strontium palladium iodide Sr2PdI in P21/m; HSE06; calculated band-gap energy: 0.00 eV
ordered Ga0.2Al0.8P0.4Sb0.5As0.1 in C2, +2% biaxial strain in the (001) plane, other dimensions held; M06; calculated band-gap energy: 1.77 eV
Ruddlesden–Popper Sr3Ru2O7 in I4/mmm, -2% biaxial strain in the (110) plane; HISS; maximum site-projected spin moment: 1.292 Bohr magnetons
barium copper antimonide BaCuSb in P63/mmc; HSE06; calculated band-gap energy: 0.17 eV
Y3Ni2Ag3 in P-62m, -1% biaxial strain in the (0001) plane; r²SCAN (remark: doubtful: the average over energy may be far from the value at the Fermi level itself, and can even change the other way); DOS within ~0.2 eV of E_F: 0.663 states/eV per atom
barium iron bismuth oxide Ba7FeBi2O2 in I4/mmm; r²SCAN (remark: doubtful); DOS within ~0.4 eV of E_F: 0.395 states/eV per atom; spin polarisation of the electronic states near the Fermi level: -2.44 %
rhodium lithium gallium germanide Rh4LiGaGe2 in P4/mmm; r²SCAN; density: 9.943 g cm⁻³; average nearest-neighbor distance ⟨d_NN⟩: 2.574 Å; lattice parameter a: 4.219 Å; cell length c: 5.945 Å; Rh-site bond length averaged over the 8 nearest neighbours: 2.580 Å
LaPtSbO6 in P-31c; r²SCAN+rVV10 (remark: doubtful: it includes the strain energy of another functional's geometry); heat of formation: -2.06 eV atom⁻¹
Al3P2As in P3m1; PET-MAD-S 1.6 (machine-learned potential); G_Hill: 44.82 GPa; E_Hill: 112.2 GPa; elastic constant C11: 143.3 GPa; elastic constant C12: 45.65 GPa; elastic constant C13: 36.25 GPa; elastic constant C33: 154.1 GPa
intermetallic Cu4NiAl5 in P4/mmm; MS1; DOS within ~0.2 eV of E_F: 0.228 states/eV per atom
magnesium titanium oxide MgTiO3 in Cmcm, on the lattice of MgSiO3; TPSS; conduction-band effective mass: 0.92 m_0
intermetallic Ru2PtNiAl4 in P4mm; HSE06; elastic constant C33: 385.5 GPa; elastic constant C44: 104.8 GPa; isotropic Poisson ratio (VRH): 0.281; longitudinal sound speed in the polycrystalline material: 6.175 km/s; transverse acoustic velocity v_T in polycrystalline form: 3.408 km/s; Debye temperature (elastic): 479.6 K